Simulation summary

When HfO2 in the tetragonal P42/nmc phase with 6.25% titanium substitution on the cation sublattice (clamped to the polar phase's (001) plane at -3% biaxial strain, in its own lowest orientation, one quasi-random Hf30Ti2O64 cell) is calculated with r2SCAN+rVV10 (remark: this method missed its lab check; the tetragonal cell is distorted, and is tetragonal only on average), the average low-frequency dielectric constant at constant strain is 31.8, the static relative permittivity perpendicular to the film (constant strain, fourfold axis normal to the film) is 17.8, the smallest principal component of the clamped static dielectric tensor is 17.7, the intermediate principal value of the clamped static dielectric tensor is 33.0 and the largest principal low-frequency dielectric constant, clamped (fixed strain) is 44.8.

When a V(O)-Al(Si) pair in quartz (silicon dioxide) in P3221 (charge +1) is calculated with r2SCAN, the Bader atomic charge at a single O site (distance to defect centre: 5.1 Å) is -1.62 e, the avg. Bader charge (3 Si sites, 5.2 Å from defect center) is 3.22 e and the Bader atomic charge at a single O site (distance to defect centre: 6.6 Å) is -1.61 e.

When the gas-phase dissociative electron attachment e⁻ + Nb(OH)4 → Nb(OH)3 + OH⁻ is calculated with CCSD(T)//ωB97X-D3(BJ) (remark: not checked against measurements; a ground state's spin is unsure), the minimum energy thermochemically required for the reaction at 0 K is 2.62 eV.

When the reaction Hf(NMe2)4 → C8H23HfN4* + H* (by C-H scission; Hf(NMe2)4 = tetrakis(dimethylamido)hafnium) at a full inhibitor layer of ethanethiol (bound by EtSH → C2H5S* + ½ H2; 6.3 per nm²), less one molecule per cell, on clean Ru(0001) surface (1.57 nm² cell, gas at 10 Pa) is calculated with transition-state theory on rev-vdW-DF2//r2SCAN+rVV10 (remark: not checked against measurements; a product has no bond to the surface, and might desorb; assumes that the H is carried off; with estimated vibrations), the log10 of the site-normalised net rate (s⁻¹) at 150 °C, parallel reactions not considered is -21.1, the log10 of the site-normalised net rate (s⁻¹) at 250 °C, parallel reactions not considered is -18.4 and the log10 of the site-normalised net rate (s⁻¹) at 350 °C, parallel reactions not considered is -16.5.

We ran r2SCAN+rVV10 on monoclinic (P21/c) HfO2 with Cd on 9.38% of the cation sites and compensating vacancies on 4.69% of the O sites (stress-free, one quasi-random Hf29Cd3O61 cell) and found that its average low-frequency dielectric constant at constant strain is 17.2, its smallest principal component of the clamped static dielectric tensor is 14.9, its intermediate principal value of the clamped static dielectric tensor is 17.9 and its largest principal low-frequency dielectric constant, clamped (fixed strain) is 19.0.

When wz-Al0.67Sc0.33N with a cation-site Ga concentration of 16.7% ((0001) film at +2% biaxial strain, one quasi-random Al24Sc16Ga8N48 cell, lowest unconstrained path found for polarization reversal in 48 formula units) is calculated with HSE06 on r2SCAN+rVV10 geometries, the theoretical energy gap (at the transition state) is 3.75 eV.

When GaCaGe in P63/mmc (r2SCAN structure) is calculated with PBEsol, the average Fermi velocity is 4.48 ×10⁵ m/s.

We ran rev-vdW-DF2 on CH2CH(CH)O adsorbed on the Mo(321) surface and found that its minimum bond length from adsorbed-species carbon to surface molybdenum is 2.23 Å, its minimum bond length from adsorbed-species oxygen to surface molybdenum is 2.10 Å, its maximum C–H bond distance in the adsorbate is 1.12 Å, its d_max(C-C) within the adsorbate is 1.54 Å and its C–O bond length in the adsorbate is 1.47 Å.